Simulation summary

neutral complex [Cu(H2PO4)2(H2O)4] in water, octahedral, doublet, ligand bound by 2 phosphoryl O, protonated at phosphoryl O ×4; ligand, in any protonation state: phosphate / B3LYP-D4/C-PCM with no outer waters / shortest bond length from Cu to the ligand's phosphoryl O 1.981 Å / longest bond length from Cu to the ligand's phosphoryl O 2.011 Å / r_min(Cu–O_water) 2.023 Å / d_max(Cu–OH2) 2.453 Å